Computed values

| formula | case | functional | remark | result |
|---|---|---|---|---|
| cyclo[CCCCHCH] on the Al-terminated (110) surface of D0₂₃ ZrAl₃ | - | r²SCAN+rVV10//rev-vdW-DF2 | the same calculation in rev-vdW-DF2 missed its lab check | ΔE_form (ref. CH₄(g) and H₂(g)) 7.44 eV |
| CHCHCHCCHCH adsorbed on the Rh (100) facet | - | r²SCAN+rVV10//rev-vdW-DF2 | the same calculation in rev-vdW-DF2 missed its lab check | ΔE_form (ref. CH₄(g) and H₂(g)) 5.17 eV |
| Ni(CO) adsorbed on the Si-terminated NiSi₂(111) surface precovered with 10.4 Si atoms/nm² | simulation cell of 1.15 nm² in the surface plane | RPBE//rev-vdW-DF2 | the same calculation in rev-vdW-DF2 missed its lab check on clean surfaces | ΔE_form (ref. Ni(s), CH₄(g), H₂O(g), H₂(g)) 1.55 eV; adsorption energy relative to that on the clean surface (positive = destabilized) 0.48 eV |
| Al vacancy near the interface of SiO₂ on polar Al₀.₂₅Ga₀.₇₅N surfaces | 5.9 Å into the Al0.25Ga0.75N from interface 1, the metal face, (0001), of Al0.25Ga0.75N against SiO2, at a site bonded to 4 N, Fermi level at the VBM of Al0.25Ga0.75N, against fcc Al | r²SCAN | one site in one model; a broken-symmetry spin state; not checked against measurements | E^f (q = +1) 9.01 eV; E^f (q = 0) 9.11 eV |
| CH₃CH₂CH₂CH₂ on η2-CuAl(001) with mixed Al/Cu termination (cell axes ordered b < c < a) | - | r²SCAN+rVV10//rev-vdW-DF2 | the same calculation in rev-vdW-DF2 missed its lab check | ΔE_form (ref. CH₄(g) and H₂(g)) 2.05 eV |
| Ru(cyclo[C(CH₂CH₂)CHCHCHCHCH])* on Ru(101̄5) precovered by O (13.3 per nm²) | simulation cell of 1.35 nm² in the surface plane | optB88-vdW//rev-vdW-DF2 | the same calculation in rev-vdW-DF2 missed its lab check on clean surfaces; the layer rearranges into a higher form than its reference, and a lower one may exist; the search may have missed a lower arrangement of the layer | formation energy with Ru(s), CH₄(g) and H₂(g) as reference states 7.27 eV; adsorption energy relative to that on the clean surface (positive = destabilized) 1.97 eV |
| O_i in amorphous InGaZnO₄ with a low mass density of 5.53 g/cm³ | at a site where it rests at charge 0 as a peroxide ion, with O bonded to Zn at 1.89 Å, In at 2.10 Å, and O bonded to Ga at 1.88 Å, Zn at 2.13 Å, Fermi level at the conduction band minimum, against ½O2 | r²SCAN | a learned potential made the glass; not checked against measurements, and a related check on crystals missed; a single hole may be bound too weakly; one site in one model | defect formation energy E^f[X^q] for q = -1 -0.35 eV |
| interstitial In near the interface of amorphous SiO2 on amorphous InGaZnO4 (model 2) | 5.1 Å into the amorphous InGaZnO4 from interface 1, bonded to 5 O at charge +3, Fermi level at the VBM of amorphous InGaZnO4, against tetragonal In | HSE06 | one site in one model; includes a wider rearrangement of the stack; the defect moves or rebonds away from this site; not converged with the cell's size; an unsure charge correction; a hybrid's energy for a metal is a doubtful reference; not checked against measurements | E^f (q = +3) -6.98 eV |